DFT results

Sc6InS4 (Cmcm) by DFT-r2SCAN => volume-specific absorption cross-section σ_abs/V of a small sphere in H₂O (400–700 nm) 30 μm²/μm³, volume-specific absorption cross-section σ_abs/V of a small sphere in H₂O (700–1350 nm) 7.5 μm²/μm³
tetragonal Ag3Au4Ge (I4/mmm, no. 139) by DFT-r2SCAN => volume-specific absorption cross-section σ_abs/V of a small sphere in H₂O (400–700 nm) 21 μm²/μm³, volume-specific absorption cross-section σ_abs/V of a small sphere in H₂O (700–1350 nm) 3.3 μm²/μm³
monoclinic Y5SiSe5 (C2/m, no. 12) by r²SCAN+rVV10 => volume-specific absorption cross-section σ_abs/V of a small sphere in H₂O (400–700 nm) 9.9 μm²/μm³, volume-specific absorption cross-section σ_abs/V of a small sphere in H₂O (700–1350 nm) 7.6 μm²/μm³
tetragonal Sc5Ir4Zn (P4/mmm, no. 123) by DFT-r2SCAN => volume-specific absorption cross-section σ_abs/V of a small sphere in H₂O (400–700 nm) 22 μm²/μm³, volume-specific absorption cross-section σ_abs/V of a small sphere in H₂O (700–1350 nm) 3.9 μm²/μm³
monoclinic Y6CP2Te3 (C2/m, no. 12) by DFT-r2SCAN => volume-specific absorption cross-section σ_abs/V of a small sphere in H₂O (400–700 nm) 9.6 μm²/μm³, volume-specific absorption cross-section σ_abs/V of a small sphere in H₂O (700–1350 nm) 9.7 μm²/μm³
rhombohedral Bi3Te4 (R-3m, no. 166) by r²SCAN+rVV10 => volume-specific absorption cross-section σ_abs/V of a small sphere in H₂O (400–700 nm) 6.9 μm²/μm³, volume-specific absorption cross-section σ_abs/V of a small sphere in H₂O (700–1350 nm) 3.2 μm²/μm³
cubic MgPdPtZn (F-43m, no. 216) by DFT-r2SCAN => volume-specific absorption cross-section σ_abs/V of a small sphere in H₂O (400–700 nm) 26 μm²/μm³, volume-specific absorption cross-section σ_abs/V of a small sphere in H₂O (700–1350 nm) 4.3 μm²/μm³
orthorhombic CuPdRhSe4 (Imma, no. 74) by DFT-r2SCAN => volume-specific absorption cross-section σ_abs/V of a small sphere in H₂O (400–700 nm) 15 μm²/μm³, volume-specific absorption cross-section σ_abs/V of a small sphere in H₂O (700–1350 nm) 4.1 μm²/μm³